Calculated properties

formula & symmetry & functional & result \\
\hline
C2H5N3O4S2 & P212121 & HSE06 & calculated direct band gap 5.31 eV; calculated band gap with SOC 5.29 eV \\
Li4Sn3O8 & R-3m & r2SCAN shifted to the HSE06 gap & E_onset (direct absorption, α = 1/μm) 4.90 eV; calculated excess of the optical onset over the energy gap 0.47 eV; E_onset (direct absorption, α = 10/μm) 5.48 eV; direct optical absorption coefficient α at λ = 589 nm 0.00 per μm; limiting efficiency of a 0.5-micrometre-thick solar cell based on the direct absorption spectrum 0.0 % \\
SrNbO2N & P42/mcm & r²SCAN & E_f -2.48 eV per atom \\
Y2RhAs & Amm2 & r²SCAN & shear modulus 48.1 GPa; E-modulus 124 GPa; ν 0.29; volumetric mass density 6.74 g/cm^3; bulk modulus (K) 99.3 GPa; Ranganathan–Ostoja-Starzewski anisotropy index 0.33 \\
C13H9NO2 & P21 & HSE06 & calculated band-gap energy 3.15 eV \\
Ca10(AsO4)6(CO3) & P1 & r²SCAN & effective mass of holes in the a direction 37 mₑ \\
CuCrW2O8 & C2/c & r2SCAN+U & net magnetic moment μ 0.00 μB per atom \\
FeCo4Pt5 & Pmmm & r²SCAN & Drude plasma energy ħΩ_p 6.25 eV; Fermi velocity vF (rms) 5.68 ×10⁵ m/s; λ × ρ0 9.32 ×10⁻¹⁶ Ω m²; smallest intraband plasma frequency 5.86 eV; ωp,max 6.82 eV; best-axis ρλ 7.03 ×10⁻¹⁶ Ω m² \\
Ru2InP & Pmmn & r²SCAN & position of the reflectivity dip 600 nm; reflectance at the dip 41 % \\
NiVO4 & Imma & r2SCAN+U shifted to the HSE06 gap & refractive index along the a axis at 589 nm 3.25; refractive index at 589 nm for light polarized along b 3.28; refractive index at 589 nm for light polarized along c 2.37 \\
PbAc2MgO6 & P21/c & r²SCAN & hole eff. mass (b direction) 1.2 mₑ; hole effective mass along a direction 21° from [101] 1.3 mₑ; hole effective mass along a direction 14° from [10−1] 2.4 mₑ \\
Sr2CuF6 & Pba2 & r2SCAN+U & net magnetic moment μ 0.11 μB per atom \\